When trigonal Bi2 Ca4 O9 (P-3c1, trigonal) is calculated with DFT-r2SCAN, the calculated electronic band gap is 2.09 eV.
When monoclinic As4 Cd1 La2 (Cm, monoclinic) is calculated with DFT-r2SCAN, the calculated electronic band gap is 0.00 eV.